Simulation summary

crystal	case	method	remark	result
InAs(110) surface without adsorbates	reaction H2S(g) → SH* + H* (dissociative adsorption; SH goes to the In atom and H to the As atom) at two bonded surface atoms (bare In and bare As), A = 1.57 nm² per surface cell	rev-vdW-DF2//r2SCAN+rVV10	not checked against measurements	adsorption energy prior to reaction, negative for binding -0.69 eV; reaction energy from separated reactants to product -0.68 eV
adsorbate-free Co(0001)	band of the C-H stretch of CH bonded to two C and two Co (one mode per cell) at the reacting site after the step aniline → NHPh* + H* (aniline dissociates at a bond to H), in-plane cell area of 0.8 nm²	rev-vdW-DF2	such values missed their lab check in r2SCAN+rVV10; the product may have lower forms	harmonic vibrational wavenumber ν̃ 2904 cm-1
bilayer of SnSSe (S-Sn-Se from the bottom) on GaSe with its upper layer shifted 5/12 of the cell's long diagonal from AbbA AbC stacking	bottom-up site labels, anion sites upper case, layers lattice-matched by strain, AbbA BcA located at 1/3	r2SCAN+rVV10	not checked against measurements	E_rel vs. AbbA BcA stacking 9.89 meV per unit cell; d_int (distance between the layers' facing atomic planes) 3.217 Å; out-of-plane potential difference (top minus bottom, in vacuum) 213.6 mV
the reaction Al(N(CH3)2)(acac)* → Al(acac)* + N(CH3)2* on Al/Cu-terminated θ-CuAl2(101)	acac: acetylacetonate	harmonic transition-state theory on rev-vdW-DF2	this method missed its lab check on barriers	log10(k_f/s⁻¹) at 200 °C 4.8; log10(k_f/s⁻¹) at 300 °C 6.6; log10(k_f/s⁻¹) at 400 °C 7.9; lg(k_rev/s⁻¹) at 300 °C, site-normalised, unit coverages 11.0
a-In–Ga–Zn–O with cation ratio In:Ga:Zn = 2:3:1	In atom (bonded to 4 O; to 5 O without the defect; 2.35 Å from the defect) at an O vacancy (charge +2; the missing O was bonded to 2 In and 1 Ga; nearest metals In at 2.1 Å, In at 2.4 Å, Ga at 2.8 Å, Ga at 3.1 Å and Zn at 3.3 Å)	LAK on r2SCAN geometries	such values missed their lab check, which had only other elements; a learned potential made the glass; includes a lasting rearrangement of the glass	¹¹⁵In NMR quadrupolar coupling parameter C_Q -380 MHz
zinc-blende ZnSe	Se on the Zn site, charge +2, atom: Zn with 4 Se at 2.43 to 2.55 Å, 4.1 Å from the defect	PBEsol ΔSCF on r2SCAN geometries	such values missed their lab check, which had only other elements	Zn 2p BE shift vs. pristine crystal 0.67 eV
diamond cubic Si	defect pair of Sb on a lattice site and Bi on a lattice site, total spin moment of 1 μB in the +1 charge state and 0 μB in the 0 charge state	DD-r2SCAN	it has rearranged away from the named sites; the pair isn't bound at some charges; one vibration describes it poorly; from an extrapolated curve; such values missed their lab check	S_HR in charge state 0, from the geometry of charge state +1 24
antiparallel bilayer of GaSe-type AlS on GaS in AbbA BaaB stacking	atomic planes listed from the bottom, A/B/C for anions, layers strained to share one in-plane unit cell	HSE06 on r2SCAN+rVV10 geometries	not checked against measurements	calculated E_g 2.59 eV
clean c(4×4)β-reconstructed AlAs(001) surface	reaction Sb2(g) → Sb2* (adsorption of a growth species), in-plane supercell area of 1.28 nm²	r2SCAN+rVV10	a bond of the slab itself opens; its k-points omit Γ, so the gap may be too wide	E_HOMO of the slab before adsorption, referenced to the vacuum level -5.33 eV; E_LUMO − E_vac of the slab before adsorption -4.15 eV
pristine monoclinic ZrO2(-111)	etch step NF3(g) → 2 F (each on 1 Zr) + F (on 2 Zr) + N (on 1 O), which forms NO, with the surface's Zr-O and Zr-O parted, where the NO is held as a cation (NF3 breaking its N-F bond), surface area of 1.33 nm² per cell	transition-state theory on rev-vdW-DF2//r2SCAN+rVV10	not checked against measurements	log10 of the rate per empty site in s⁻¹ for gas-phase reactant at 1 Torr crossing the barrier at 25 °C 3.5; log10 of the rate per empty site in s⁻¹ for gas-phase reactant at 1 Torr crossing the barrier at 250 °C 2.7; log10 of the rate per empty site in s⁻¹ for gas-phase reactant at 1 Torr crossing the barrier at 600 °C 2.5; lg(k/s⁻¹) at 25 °C, reactant already adsorbed 9.9; lg(k/s⁻¹) at 250 °C, reactant already adsorbed 10.9; lg(k/s⁻¹) at 600 °C, reactant already adsorbed 11.5
a-In–Ga–Zn–O with cation ratio In:Ga:Zn = 2:1:2	H atom (neighbours In at 1.85 Å (which has 5 O), Zn at 2.03 Å (3 O); nearest O at 2.63 and 2.79 Å) at an O vacancy holding two H (charge 0; as two H on metals; the missing O was bonded to 2 In and 1 Zn; nearest metals Zn at 2.0 Å, In at 2.1 Å, Zn at 2.9 Å, In at 3.1 Å and Zn at 3.4 Å)	LAK on r2SCAN geometries	such values missed their lab check, which had only other elements; a learned potential made the glass; includes a lasting rearrangement of the glass	²H quadrupole coupling constant C_Q 0.038 MHz; quadrupole asymmetry parameter η 0.41
bond-breaking step H2O* → OH* + hydrogen adatom on iridium (111) with a preadsorbed CO density of 7.8 nm⁻²	in-plane cell area 1.03 nm²	rev-vdW-DF2	not checked against measurements	ΔE_rxn (species adsorbed separately) 0.36 eV
the reaction 2 Ni(dmap)2(g) + SiH3CH3(g) → Ni2Si(s) + 2 Hdmap(g) + 2 CH3N(CH3)CH2C(CH3)O(g) + 3/2 H2(g) + CH3(g)	Hdmap: 1-dimethylamino-2-propanol, dmap: 1-dimethylamino-2-propoxide	ωB97M-V with measured sublimation enthalpies and rev-vdW-DF2's formation energy of the solid	this method missed its lab check	change in enthalpy on reaction, ΔH, at 298 K 0.15 eV
dissociation of adsorbed Co(CO)3(NO) into adsorbed Co(CO)2(NO) and CO on the Al/Co-terminated CoAl(110) surface bearing 4.4 H atoms per nm²	in-plane cell area 0.91 nm²	rev-vdW-DF2	this method missed its lab check on clean surfaces' barriers	activation energy from the adsorbed reactant 0.19 eV; transition-state energy referenced to the vapour-phase reactant -2.64 eV; ΔE_a,app (covered − clean), with gas-phase reference states 0.06 eV
a-GaZnO (Ga:Zn = 5:1)	O atom (neighbours Ga at 1.82 Å (which has 4 O), Ga at 1.86 Å (3 O), Zn at 1.95 Å (3 O); 2.93 Å from the defect) at an O vacancy (charge 0; the missing O was bonded to 3 Ga; nearest metals Ga at 1.4 Å, Ga at 1.6 Å, Ga at 2.6 Å, Ga at 3.3 Å and Ga at 3.3 Å)	r2SCAN with a full core hole	such values missed their lab check; a learned potential made the glass; includes a lasting rearrangement of the glass	O K-edge XANES onset shift (same atom, with defect minus without) -0.22 eV; O K-edge XANES centroid shift (same atom, with defect minus without) 0.23 eV
hydroxylated wurtzite ZnO(0001), with 5.6 bridging OH per nm²	surface O atom (bonded to 2 H and Zn; donating an H bond to O; 0.6 Å above the adsorbate-free surface's top heavy atom) beside intact adsorbed CO2, coverage 0.92 per nm²	r2SCAN+rVV10	the slab has an unscreened polarization field; a bond of the surface opens	shortest O–H bond length 0.96 Å; d_max(O–H) 1.03 Å; bonded O–Zn distance 2.06 Å; length of the hydrogen bond donated to oxygen, measured between H and the acceptor 1.56 Å
gaseous Si(NEtMe)(OMe)3	name: (ethylmethylamino)trimethoxysilane	binary-encounter-Bethe (BEB) theory on G0W0 levels//ωB97X-D3(BJ)	not checked against measurements	total ionisation cross section σ_ion for 70 eV electrons 28.3 Å²; total ionisation cross section σ_ion for 100 eV electrons 27.9 Å²; total ionisation cross section σ_ion for 200 eV electrons 22.6 Å²; total ionisation cross section σ_ion for 500 eV electrons 13.4 Å²; total ionisation cross section σ_ion for 1000 eV electrons 8.19 Å²
bare (111) face of Cu2O	surface Cu atom (bonded to O, and to Cl of the adsorbate; 0.7 Å below the adsorbate-free surface's top heavy atom; Cu-O 1.85 Å, Cu-adsorbate Cl 2.10 Å) beside reacted SiCl4 (split into Cl3Si (on Cu and O) and Cl (on Cu)), surface coverage 0.81 nm⁻²	r2SCAN ΔSCF on r2SCAN+rVV10 geometries	its lab check passed, but had no case like this; another termination may be more stable; the surface is metastable, as it has a lower form; includes a rearrangement of the slab; other products may be lower; less sure for a transition metal in a compound	E_B(Cu 2p3/2) − E_B(substrate Cu 2p3/2) 0.31 eV; initial-state Cu 2p3/2 chemical shift referenced to the substrate signal 0.15 eV; ΔBE_final(Cu 2p3/2) vs. substrate peak 0.16 eV
H on O's site in a stack of amorphous Al2O3 between TiN(001) electrodes with 5.2 more O per nm²	8.8 Å from the electrode's outer plane at interface 1, in the amorphous Al2O3, at a site bonded to 3 Al, 8.6×10¹³ per cm²	r2SCAN	one site in one model; includes another atom's leaving its site; includes a wider rearrangement of the stack; a lone defect's would differ; not checked against measurements	defect formation energy, E_F set by the metal electrode, μ from the total energies of the H2 and O2 molecules 4.07 eV
amorphous SiO2 with 4.1 OH per nm²	reaction O-H* + O-GeBr3* → (O)2GeBr2* + HBr (later ligand exchange; following O-H* + GeBr4 → O-GeBr3* + HBr; the grafted Ge is bonded to one O of the surface), 1.45 nm² cell	rev-vdW-DF2//r2SCAN+rVV10	r2SCAN+rVV10 missed its lab check on barriers; one patch of a glass that a learned potential made	E_a 1.16 eV; reverse activation energy relative to the adsorbed products 0.43 eV
fluorinated α-Al2O3 (0001) surface with an F coverage of 10.2 nm⁻²	ligand transfer F* + BCl3 → Cl* + BFCl2, which hands Cl to a top Al atom (originally bonded to 2 O and 2 F), surface area of 1.37 nm² per cell	transition-state theory on ωB97M-V//r2SCAN+rVV10	r2SCAN+rVV10 missed its lab check on barriers; a lower path may exist; the starting site has a lower form	log10 of the rate per empty site in s⁻¹ for gas-phase reactant at 1 Torr crossing the barrier at 350 °C 4.3; lg(k/s⁻¹) at 150 °C, reactant already adsorbed 12.0
hydroxyl-covered β-Ga2O3(010) surface bearing 5.8 terminal and 5.8 bridging OH groups nm⁻²	reaction O-H* + Ga(NEt2)3 → O-Ga(NEt2)2* + HNEt2 (first ligand exchange), A = 1.37 nm² per surface cell	r2SCAN+rVV10	not checked against measurements; other bonds change too	net reaction energy including product desorption, from separated reactants to separated products -0.01 eV; desorption energy of the gaseous product 1.73 eV
bare Al(111)	ordered monolayer of the amine C8H19N (R-NH2 → RNH2*, R = octyl), 3.63 molecules per nm², 1 per cell	rev-vdW-DF2	-	gauche defect count of the molecular tails 0 per cell; mean number of surface anchoring bonds 1 per molecule; molecule–substrate bond length d(N–Al) 2.14 Å
a-InZnO (In:Zn = 2:1)	O atom (bonded to 3 In at 2.04 to 2.12 Å) (the higher in coupling of 2 such), quenched structure 3, no defects	HSE06 on r2SCAN geometries	such values missed their lab check; a learned potential made the glass	¹⁷O NMR quadrupolar coupling parameter C_Q 4.30 MHz